Simulation summary

Q: What does r2SCAN give for the (100) Ta₂Ni₃ surface (P4/nmm, #129) (film thickness 9.4 Å)?
A: The density of states within about 0.2 eV of the Fermi level is 0.780 states/eV per atom.

Q: What does SOGGA give for TiFeCoSn (F-43m)?
A: The density of states within about 0.2 eV of the Fermi level is 0.574 states/eV per atom, the mean Fermi velocity is 2.357 10⁵ m/s, the spin polarisation near the Fermi level is 76.48 % and the largest spin moment on one atom is 0.804 μB.

Task: estimate the PBEsol result for the (010) AuAgSn₂ surface (P2₁/m, #11) (film thickness 6.5 Å) (remark: doubtful).
Answer: density of states within about 0.2 eV of the Fermi level 0.403 states/eV per atom

Q: What does BEEF-vdW give for the (010) La₂Mo₂C₃ surface (C2/m, #12) (film thickness 8.6 Å)?
A: The density of states within about 0.2 eV of the Fermi level is 0.528 states/eV per atom.

Task: estimate the r2SCAN result for the (001) surface of Co4AgSe8 (F-43m) (14.9 Å film).
Answer: density of states within about 0.2 eV of the Fermi level 0.483 states/eV per atom

Task: estimate the BEEF-vdW result for the (110) Co₄ZnAl₅ surface (P4/mmm, #123) (film thickness 6.0 Å).
Answer: density of states within about 0.2 eV of the Fermi level 0.749 states/eV per atom

Q: What does LDA+SOC give for Co₄PdAl₅ (P4/mmm, #123)?
A: The density of states within about 0.2 eV of the Fermi level is 0.384 states/eV per atom.

Task: estimate the SCAN+rVV10 result for a (100)-cut slab of CaInN (around 11 Å in thickness, indices relative to the ordered structure's axes, outermost In exchanged for Tl).
Answer: density of states within about 0.2 eV of the Fermi level 0.172 states/eV per atom

Q: What does r2SCAN give for the (100) PtPd₃ surface (I4/mmm, #139) (film thickness 3.9 Å)?
A: The density of states within about 0.2 eV of the Fermi level is 1.882 states/eV per atom.

Task: estimate the LDA (VWN) result for a (001)-cut slab of Pd₂Al (approximately 15 Å thick, with Au on the outermost Pd sites) (remark: doubtful).
Answer: density of states within about 0.2 eV of the Fermi level 0.357 states/eV per atom

Task: estimate the vdW-DF result for MgLaCuZn (F4̄3m, #216).
Answer: density of states within about 0.2 eV of the Fermi level 0.508 states/eV per atom and mean Fermi velocity 4.291 10⁵ m/s

Task: estimate the LDA result for WRhPt (I4mm, #107).
Answer: density of states within about 0.2 eV of the Fermi level 0.746 states/eV per atom and mean Fermi velocity 5.094 10⁵ m/s

Task: estimate the r2SCAN result for a (001)-cut slab of Ni₅SnAs₂ (slab thickness of about 11 Å, surface indexed in the ordered cell).
Answer: density of states within about 0.2 eV of the Fermi level 0.605 states/eV per atom

Task: estimate the r2SCAN+SOC result for Hf₃Mo₂Pd (Cmmm, #65).
Answer: density of states within about 0.2 eV of the Fermi level 0.959 states/eV per atom

Task: estimate the HISS result for the (110) Sc₅Bi₄Se surface (I4/mmm, #139) (film thickness 11.7 Å).
Answer: density of states within about 0.2 eV of the Fermi level 0.215 states/eV per atom

Q: What does r2SCAN give for the (100) surface of TiCuGeSi (P4/nmm) (9.0 Å film)?
A: The density of states within about 0.2 eV of the Fermi level is 0.627 states/eV per atom.

Q: What does r2SCAN give for the (0001) surface of Co2GaGe2 (P-3m1) (14.1 Å film)?
A: The density of states within about 0.2 eV of the Fermi level is 0.394 states/eV per atom.

Q: What does r2SCAN give for a (100)-cut slab of Ag₄Al₃ (roughly 11 Å in thickness, a {211} face of the cubic parent, outermost silver substituted with mercury) (remark: doubtful)?
A: The density of states within about 0.2 eV of the Fermi level is 0.249 states/eV per atom.

Task: estimate the r2SCAN result for the (101̄0) Nb₄Mo₃Ru₂ surface (P3̄m1, #164) (film thickness 7.7 Å) (remark: doubtful).
Answer: density of states within about 0.2 eV of the Fermi level 0.850 states/eV per atom

Task: estimate the HISS result for Ca₂Cu₂Sn (C2/c, #15).
Answer: density of states within about 0.2 eV of the Fermi level 0.186 states/eV per atom

Q: What does BLYP give for LaYS₂ (R3̄m, #166)?
A: The density of states within about 0.2 eV of the Fermi level is 0.527 states/eV per atom and the mean Fermi velocity is 6.171 10⁵ m/s.

Q: What does PBEsol give for PdPtGe (P3m1)?
A: The density of states within about 0.2 eV of the Fermi level is 0.328 states/eV per atom, the shear modulus (Hill average) is 50.90 GPa, the Young's modulus (Hill average) is 138.4 GPa, the elastic constant C11 is 268.6 GPa, the elastic constant C12 is 169.2 GPa and the elastic constant C13 is 137.3 GPa.

Task: estimate the PBEsol result for the (110) Ag₇Cu₃ surface (P4/mmm, #123) (film thickness 4.0 Å).
Answer: density of states within about 0.2 eV of the Fermi level 0.296 states/eV per atom

Task: estimate the r2SCAN result for the (010) monoclinic tungsten diphosphide surface (film thickness 6.3 Å).
Answer: density of states within about 0.2 eV of the Fermi level 0.518 states/eV per atom